Formula; Space group; Functional; Remark; Enthalpy of formation [eV per atom]
Sc2GeN; P6_3/mmc; SCAN; doubtful: it includes the strain energy of another functional's geometry; -1.48
Mn3MoO6; R-3; r2SCAN; -; -2.07
ZrRh8; I4/mmm; PBEsol; -; -0.24
AuAgSn4; Imma; PET-OMat-S (machine-learned potential); doubtful: it relaxed to a cell whose proportions differ from the given one's by over 8%; -0.05
La2MnIr3As4; P-4m2; SevenNet-0 (machine-learned potential); -; -0.77
TlAu2PO4; I-42m; revTPSS; doubtful: it includes the strain energy of another functional's geometry; -0.82
Ba2ZrBiO6; P21/c; SevenNet-l3i5 (machine-learned potential); doubtful; -2.49
Hf2TiS4Se2; P3m1; rev-vdW-DF2; -; -1.49
CsAcSe2; P63/mmc; PBEsol; -; -1.79
Ir5NiGe4; Pm; PBEsol; -; -0.05
CsKNaAs; P-3m1; PBEsol; -; -0.36
AgAuCu3In; P3m1; r2SCAN-L; doubtful: it includes the strain energy of another functional's geometry; 0.02
GaNbCN; P-6m2; vdW-DF3-opt2; -; -0.14
MgZn3S2Se2; R3m; PBEsol; -; -0.87
Ti6AlPb; P-6m2; PBEsol; -; -0.18
AuBiO2; P6_3/mmc; PBEsol; -; -0.73